Calculated properties

| compound | case | functional | remark | calculated shift in bandgap energy from the undoped to the doped crystal (host-like band edges) [eV] |
|---|---|---|---|---|
| diamond (Fd-3m) with Sb on 0.781% of the C sites (1.4×10²¹ cm⁻³) | periodic array of neutral dopants, at the undoped r2SCAN lattice, no spin-orbit coupling | TASK on r2SCAN geometries | the same calculation in HSE06 missed its lab check | -0.178 |
| P-site-doped GaP (F-43m) with 3.9×10²⁰ S atoms per cm³ (1.56% of that sublattice) | periodic dopants in the neutral charge state, lattice vectors of the r2SCAN-relaxed undoped host, spin-orbit effects omitted | TASK on r2SCAN geometries | the same calculation in HSE06 missed its lab check | -0.012 |
| P63mc phase of InN incorporating 2.0×10²¹ Se atoms per cm³ in place of 6.25% of its N atoms | periodic dopants in the neutral charge state, lattice vectors of the r2SCAN-relaxed undoped host, spin-orbit effects omitted | TASK on r2SCAN geometries | the same calculation in HSE06 missed its lab check | -0.053 |
| P-site-doped GaP (F-43m) with 7.7×10²⁰ S atoms per cm³ (3.12% of that sublattice) | periodic dopants in the neutral charge state, lattice vectors of the r2SCAN-relaxed undoped host, spin-orbit effects omitted | HSE06 on r2SCAN geometries | this method missed its lab check | -0.017 |
| cubic SrTiO<sub>3</sub> (Pm-3m) with a 6.25% Nb fraction on the Ti sublattice (1.0×10²¹ cm⁻³) | periodic dopants in the neutral charge state, lattice vectors of the r2SCAN-relaxed undoped host, spin-orbit effects omitted | LAK on r2SCAN geometries | the same calculation in HSE06 missed its lab check; forms that distort the whole host were lower | 0.091 |
| 2H-WSe2 (P63/mmc) with Br on 6.25% of the Se sites (2.0×10²¹ cm⁻³) | bulk layered crystal, periodic array of neutral dopants, at the undoped r2SCAN+rVV10 lattice, no spin-orbit coupling | HSE06 on r2SCAN+rVV10 geometries | this method missed its lab check | -0.209 |
| ZnO:Ca (P6₃mc) with [Ca] = 5.9×10²⁰ cm⁻³ (1.39% of Zn sites) | periodic dopants in the neutral charge state, lattice vectors of the r2SCAN-relaxed undoped host, spin-orbit effects omitted | TASK on r2SCAN geometries | the same calculation in HSE06 missed its lab check | 0.048 |
| rutile GeO2 (P42/mnm) with Zr on 4.17% of the Ge sites (1.5×10²¹ cm⁻³) | periodic array of neutral dopants, at the undoped r2SCAN lattice, no spin-orbit coupling | r²SCAN | the same calculation in HSE06 missed its lab check | 0.239 |
| 4H-SiC (P63mc) with V on 6.25% of the Si sites (3.0×10²¹ cm⁻³) | periodic array of neutral dopants, site beside 4 C (quasi-cubic), at the undoped r2SCAN lattice, no spin-orbit coupling | r²SCAN | not checked against measurements | 0.099 |
| α-Ga2O3 (R-3c) with Hf on 6.25% of the Ga sites (2.6×10²¹ cm⁻³) | periodic array of neutral dopants, at the undoped r2SCAN lattice, no spin-orbit coupling | HSE06 on r2SCAN geometries | this method missed its lab check | 0.022 |
| antimony-doped 2H-WS<sub>2</sub> (P63/mmc) at a doping level of 7.7×10²⁰ atoms/cm³ (2.08% S-site substitution) | layered crystal in bulk form, neutral dopant superlattice, r2SCAN+rVV10 cell parameters of the undoped host, SOC excluded | LAK on r2SCAN+rVV10 geometries | the same calculation in HSE06 missed its lab check | -0.082 |
| Si:Ti (Fd-3m, [Ti] = 3.9×10²⁰ cm⁻³, 0.781% of Si sites) | periodic dopants in the neutral charge state, lattice vectors of the r2SCAN-relaxed undoped host, spin-orbit effects omitted | LAK on r2SCAN geometries | the same calculation in HSE06 missed its lab check | -0.071 |
| BP (F-43m) with 3.12% of the B atoms replaced by C (1.3×10²¹ cm⁻³) | periodic dopants in the neutral charge state, lattice vectors of the r2SCAN-relaxed undoped host, spin-orbit effects omitted | HSE06 on r2SCAN geometries | this method missed its lab check | -0.068 |
| CdTe (F-43m) with Al on 6.25% of the Cd sites (9.0×10²⁰ cm⁻³) | periodic array of neutral dopants, at the undoped r2SCAN+rVV10 lattice, no spin-orbit coupling | HSE06 on r2SCAN geometries | this method missed its lab check | -0.076 |
| Al-site-doped AlSb (F-43m) with 2.7×10²⁰ Ge atoms per cm³ (1.56% of that sublattice) | neutral dopants in a periodic supercell, lattice constants fixed at the undoped r2SCAN+rVV10 values, without SOC | r²SCAN | not checked against measurements | 0.017 |
| nitrogen-doped 2H-MoS<sub>2</sub> (P63/mmc) at a doping level of 7.7×10²⁰ atoms/cm³ (2.08% S-site substitution) | layered crystal in bulk form, neutral dopant superlattice, r2SCAN+rVV10 cell parameters of the undoped host, SOC excluded | LAK on r2SCAN+rVV10 geometries | the same calculation in HSE06 missed its lab check | -0.107 |
| MgZnO<sub>2</sub>:In (space group Pmc2₁) with In substituting 6.25% of Zn, [In_Zn] = 1.3×10²¹ cm⁻³ | chemically ordered alloy, periodic neutral impurities, r2SCAN lattice of the undoped host, spin-orbit coupling neglected | r²SCAN | the same calculation in HSE06 missed its lab check | -0.190 |
| Sb-site-doped AlSb (F-43m) with 5.4×10²⁰ C atoms per cm³ (3.12% of that sublattice) | neutral dopants in a periodic supercell, lattice constants fixed at the undoped r2SCAN+rVV10 values, without SOC | TASK on r2SCAN geometries | the same calculation in HSE06 missed its lab check | -0.053 |
| GaSb (F-43m) with Sn on 1.56% of the Ga sites (2.7×10²⁰ cm⁻³) | periodic array of neutral dopants, at the undoped r2SCAN+rVV10 lattice, no spin-orbit coupling | LAK on r2SCAN geometries | the same calculation in HSE06 missed its lab check | -0.028 |
| Zn-site-doped ZnSe (F-43m) with 3.4×10²⁰ Al atoms per cm³ (1.56% of that sublattice) | periodic dopants in the neutral charge state, lattice vectors of the r2SCAN-relaxed undoped host, spin-orbit effects omitted | TASK on r2SCAN geometries | the same calculation in HSE06 missed its lab check | -0.023 |
| wurtzite CdS (P63mc) with I on 6.25% of the S sites (1.2×10²¹ cm⁻³) | periodic array of neutral dopants, at the undoped r2SCAN+rVV10 lattice, no spin-orbit coupling | TASK on r2SCAN geometries | the same calculation in HSE06 missed its lab check | -0.136 |
| BAs (F-43m) with 3.12% of the B atoms replaced by Ge (1.1×10²¹ cm⁻³) | periodic dopants in the neutral charge state, lattice vectors of the r2SCAN-relaxed undoped host, spin-orbit effects omitted | HSE06 on r2SCAN geometries | this method missed its lab check | -0.104 |
| In-site-doped InSb (F-43m) with 2.3×10²⁰ Sn atoms per cm³ (1.56% of that sublattice) | neutral dopants in a periodic supercell, lattice constants fixed at the undoped r2SCAN+rVV10 values, without SOC | TASK on r2SCAN geometries | the same calculation in HSE06 missed its lab check | -0.053 |
| Zn<sub>2</sub>SnO<sub>4</sub> (P<sub>4122</sub>) with Hf at 1.5×10²¹ cm⁻³ on 6.25% of Zn sites | periodic supercell, dopant charge state q = 0, site next to 6 O, undoped r2SCAN cell parameters, site point group 2, SOC not included | r²SCAN | the same calculation in HSE06 missed its lab check; another form is close in energy, and other methods may prefer it | 0.001 |
| α-Ga2O3 (R-3c) with W on 1.56% of the Ga sites (6.5×10²⁰ cm⁻³) | periodic array of neutral dopants, at the undoped r2SCAN lattice, no spin-orbit coupling | LAK on r2SCAN geometries | not checked against measurements; other states lie between the host-like edges | 0.060 |
| 2H-MoSe2 (P63/mmc) with Os on 4.17% of the Mo sites (6.7×10²⁰ cm⁻³) | bulk layered crystal, periodic array of neutral dopants, at the undoped r2SCAN+rVV10 lattice, site symmetry mm2, no spin-orbit coupling | LAK on r2SCAN+rVV10 geometries | not checked against measurements; another form is close in energy, and other methods may prefer it; other states lie between the host-like edges | 0.009 |
| GaAlAs2 (P-4m2) with S on 3.12% of the As sites (6.8×10²⁰ cm⁻³) | ordered alloy, periodic array of neutral dopants, at the undoped r2SCAN lattice, no spin-orbit coupling | HSE06 on r2SCAN geometries | this method missed its lab check | -0.024 |
| Cd-site-doped CdTe (F-43m) with 4.5×10²⁰ Na atoms per cm³ (3.12% of that sublattice) | neutral dopants in a periodic supercell, lattice constants fixed at the undoped r2SCAN+rVV10 values, without SOC | TASK on r2SCAN geometries | the same calculation in HSE06 missed its lab check | 0.056 |